Computed values

When an O atom (bonded to 1 In, 1 Ga and 2 Zn; 3.73 Å from the defect) at interstitial H (charge -1; as a hydroxyl; nearest metals Zn at 2.2 Å, Zn at 2.3 Å, Ga at 2.4 Å, In at 2.7 Å and In at 3.0 Å) in amorphous InGaZnO4 (a-InGaZnO4) is calculated with DFT (r2SCAN) (remark: not checked against measurements; a learned potential made the glass; it may ionize in a larger cell; metals trap two of the electrons, and in HSE06 such forms are almost never as stable as charge +1; includes a lasting rearrangement of the glass; without the cell's charged background, about 0.2 eV higher per unit of positive charge; with the core hole its sign may differ), the O 1s BE shift (initial state only) vs. mean O BE of the defect-free film is -0.21 eV and the initial-state ΔBE(O 1s) vs. the same atom without the defect is 0.00 eV.